Calculated properties

- W3V5 [Cmmm]: r²SCAN ε_2^inter(0.5 eV) 46, ε_2^inter(0.75 eV) 25, ε_2^inter(1 eV) 20, ε_2^inter(1.25 eV) 22, ε_2^inter(1.5 eV) 25, ε_2^inter(2 eV) 24
- ZrSe2Br2 [P-1]: r²SCAN+rVV10 cell volume per atom 27.9 A^3/atom
- MnSr4F10 [I4/m]: r²SCAN+U bulk elastic modulus 81 GPa
- Cu2Tl2S3 [Pnma]: r²SCAN electron effective mass 0.56 m0